Task: estimate the PBEsol result for CaInSbSe (R3m).
Answer: minimum optical phonon frequency ω_min at the Γ point (imaginary modes negative) 31.04 cm-1

Q: What does BLYP give for cubic Laves phase CaRh₂?
A: The minimum optical phonon frequency ω_min at the Γ point (imaginary modes negative) is 87.86 cm-1.